{"compound": "reaction Rh(C2H4)2(Cp)* → Rh(cyclo[CCHCHCHCH])(C2H4)2* + H* on Rh(211)", "method": "harmonic transition-state theory on rev-vdW-DF2", "remark": "this method missed its lab check on barriers; the barrier may be far too high, as the path may not begin at the reactant's lowest pose; only an estimate, as no saddle converged", "log10 of the forward rate coefficient in s⁻¹ at 200 °C": 10.7, "log10 of the forward rate coefficient in s⁻¹ at 300 °C": 11.3, "log10 of the forward rate coefficient in s⁻¹ at 400 °C": 11.7, "lg(k_rev/s⁻¹) at 300 °C, site-normalised, unit coverages": -2.8, "log10 of the fraction of gas-phase collisions with the surface that lead to reaction at 300 °C": 0.0}